Computed values

1. tetragonal Hf2ZrVO8 in No. 111: HSE06+BSE E_B of the lowest-lying direct exciton 2.474 eV
2. triclinic C7H6BrN3O4S2 in No. 1: HSE06+BSE E_B of the lowest-lying direct exciton 1.450 eV, energy of the first bright exciton 3.232 eV, n at 589 nm including e–h interaction 1.984
3. C2H8FN4O4P in Cc, -0.8% uniaxial strain along [001]: HSE06+BSE E_B of the lowest-lying direct exciton 3.001 eV, energy of the first bright exciton 4.810 eV, n at 589 nm including e–h interaction 1.697
4. monoclinic SrTi3O7 in No. 11: G0W0+BSE E_B of the lowest-lying direct exciton 0.623 eV, n at 589 nm including e–h interaction 2.182